crystal & system & functional & remark & result \\
\hline
α-cristobalite SiO2(101) with 4.9 single silanols per nm² & O atom (in C5O5W; bonded to C; 3.6 Å above the adsorbate-free surface's top heavy atom; one of 4 alike) of the adsorbed product of the step W(CO)6 → W(CO)5* + CO, coverage 0.61 per nm² & r2SCAN ΔSCF on r2SCAN+rVV10 geometries & its lab check passed, but had no case like this; the product may have lower forms & core-level O 1s binding energy (from the vacuum level of the adsorbate-free surface, calibrated to one measured line) 538.78 eV; core-level O 1s binding-energy shift (relative to the substrate's own line) 0.81 eV; initial-state part of the O 1s shift (relative to the substrate's own line) 1.62 eV; final-state (screening) part of the O 1s shift (relative to the substrate's own line) -0.81 eV \\
hydroxylated monoclinic ZrO2(-111), with 4.5 bridging OH per nm² & O atom (bonded to C) of intact adsorbed CO, coverage 0.75 per nm² & HSE06 ΔSCF on r2SCAN+rVV10 geometries & its lab check passed, but had no case like this; less sure, as electrons probably drifted into a level that the hole pulls down & core-level O 1s binding energy (from the vacuum level of the adsorbate-free surface, calibrated to one measured line) 540.60 eV; core-level O 1s binding-energy shift (relative to the substrate's own line) 5.96 eV \\
clean monoclinic HfO2(001) slab & surface O atom (bonded to Hf, and to C of the adsorbate; 0.6 Å above the adsorbate-free surface's top heavy atom) beside intact adsorbed Mo(CO)6, at a coverage of 0.95/nm² & PBEsol ΔSCF on r2SCAN+rVV10 geometries & its lab check passed, but had no case like this; the surface is metastable, as it has a lower form; a bond of the surface opens & core-level O 1s binding energy (from the vacuum level of the adsorbate-free surface, calibrated to one measured line) 537.35 eV; core-level O 1s binding-energy shift (relative to the substrate's own line) 1.17 eV \\
hydroxylated α-Al2O3(0001) surface with 15.3 bridging OH groups per nm² & surface O atom (bonded to H and 2 Al, and to Al of the adsorbate; donating 2 H bonds to O; level with the adsorbate-free surface's top heavy atom; one of 2 alike) beside the adsorbed product of the step O-AlMe2* → O-Al(CH2)* + CH4 (earlier: AlMe3 monomer binds at O-H and loses Me as CH4), at a coverage of 0.73/nm² & HSE06 ΔSCF on r2SCAN+rVV10 geometries & its lab check passed, but had no case like this; the product may have lower forms & core-level O 1s binding energy (from the vacuum level of the adsorbate-free surface, calibrated to one measured line) 535.98 eV; core-level O 1s binding-energy shift (relative to the substrate's own line) 1.83 eV \\
hydroxylated anatase TiO2(001), with 4.7 terminal OH per nm² & O atom (in C2H7O3Ti; bonded to H and Ti; accepting an H bond from O, donating an H bond to O) of the adsorbed product of the step O-Ti(OMe)3* + H2O → O-Ti(OH)(OMe)2* + MeOH (earlier: Ti(OMe)4 monomer binds at O-H and loses OMe as MeOH), coverage 0.78 per nm² & HSE06 ΔSCF on r2SCAN+rVV10 geometries & its lab check passed, but had no case like this; the real surface's full reconstruction is left out; the product may have lower forms & core-level O 1s binding energy (from the vacuum level of the adsorbate-free surface, calibrated to one measured line) 536.76 eV; core-level O 1s binding-energy shift (relative to the substrate's own line) 1.00 eV \\
bare cubic TaN(100), distorted & O atom (bonded to C and Si, and to Ta of the surface) of intact adsorbed SiMe3(OMe), coverage 0.65 per nm² & RPBE ΔSCF on r2SCAN+rVV10 geometries & its lab check passed, but had no case like this; the thin slab distorts; the surface is metastable, as it has a lower form; the slab is probably too thin, so it may be 0.4 eV off; at best metastable, as a reacted form is lower; the hole is probably overscreened in this small cell & core-level O 1s binding energy (from the Fermi level, calibrated to one measured line) 534.02 eV \\
Si0.5Ge0.5(100), with OH on each dimer's Si and H on its Ge, on alternate sides of the row & surface O atom (bonded to Si, and to Zn of the adsorbate; level with the adsorbate-free surface's top heavy atom) beside the adsorbed product of the step O-H* + ZnEt2 → O-ZnEt* + C2H6, coverage 0.82 per nm² & HSE06 ΔSCF on r2SCAN+rVV10 geometries & its lab check passed, but had no case like this; one random arrangement of the alloy; the product may have lower forms & core-level O 1s binding energy (from the vacuum level of the adsorbate-free surface, calibrated to one measured line) 534.93 eV \\
amorphous InGaZnO4 with 6.9 OH groups/nm² & surface O atom (bonded to Ga and In, and to Ta of the adsorbate; 0.4 Å below the adsorbate-free surface's top heavy atom) beside the adsorbed product of the step O-H* + O-Ta(NtBu)(NEt2)2* → (O)2Ta(NtBu)(NEt2)* + HNEt2 (earlier: Ta(NtBu)(NEt2)3 binds at O-H and loses NEt2 as HNEt2), at a coverage of 0.86/nm² & PBEsol ΔSCF on r2SCAN+rVV10 geometries & its lab check passed, but had no case like this; one small patch, and a learned potential made the glass; the surface is metastable, as it has a lower form; the product may have lower forms & core-level O 1s binding energy (from the vacuum level of the adsorbate-free surface, calibrated to one measured line) 535.18 eV; core-level O 1s binding-energy shift (relative to the substrate's own line) 0.54 eV \\
OH-terminated β-Ga2O3(010) with 5.8 terminal and 5.8 bridging hydroxyls per nm² & surface O atom (bonded to 2 H and Ga; donating 2 H bonds to O; 0.5 Å below the adsorbate-free surface's top heavy atom) beside the adsorbed product of the step O-GaMe2* → O-Ga(CH2)* + CH4 (earlier: GaMe3 binds at O-H and loses Me as CH4), at a coverage of 0.73/nm² & r2SCAN ΔSCF on r2SCAN+rVV10 geometries & its lab check passed, but had no case like this; the product may have lower forms & core-level O 1s binding energy (from the vacuum level of the adsorbate-free surface, calibrated to one measured line) 537.85 eV; core-level O 1s binding-energy shift (relative to the substrate's own line) 2.11 eV; initial-state part of the O 1s shift (relative to the substrate's own line) 0.83 eV; final-state (screening) part of the O 1s shift (relative to the substrate's own line) 1.28 eV \\
hydroxylated wurtzite ZnO(0001) (5.6 bridging OH/nm²) & surface O atom (bonded to H and Zn, and to Sn of the adsorbate; 0.7 Å above the adsorbate-free surface's top heavy atom) beside the adsorbed product of the step O-Sn(OMe)3* + H2O → O-Sn(OH)(OMe)2* + MeOH (earlier: Sn(OMe)4 monomer binds at O-H and loses OMe as MeOH), at a coverage of 0.92/nm² & PBEsol ΔSCF on r2SCAN+rVV10 geometries & its lab check passed, but had no case like this; the slab has an unscreened polarization field; the slab's own field lowers the top's lines by roughly 0.2 eV against the substrate's; the product may have lower forms & core-level O 1s binding energy (from the vacuum level of the adsorbate-free surface, calibrated to one measured line) 535.25 eV; core-level O 1s binding-energy shift (relative to the substrate's own line) 1.72 eV \\
bare Ir(111) surface & O atom (in C5O5W; bonded to C; O-C 1.14 Å; one of 3 alike) of the adsorbed product of the step W(CO)6 → W(CO)5* + CO*, at a coverage of 0.98/nm² & r2SCAN ΔSCF on r2SCAN+rVV10 geometries & its lab check passed, but had no case like this; the product may have lower forms & core-level O 1s binding energy (from the Fermi level, calibrated to one measured line) 532.11 eV \\
Si(100)-(2×1) with one OH and one H coadsorbed on each dimer in a non-alternating arrangement along the row & O atom (in CH2O; bonded to C, and to Si of the surface) of reacted HCHO (inserted into a surface Si-Si bond), at a coverage of 0.85/nm² & PBEsol ΔSCF on r2SCAN+rVV10 geometries & the surface is metastable, as it has a lower form; other products may be lower & core-level O 1s binding energy (from the vacuum level of the adsorbate-free surface, calibrated to one measured line) 536.33 eV \\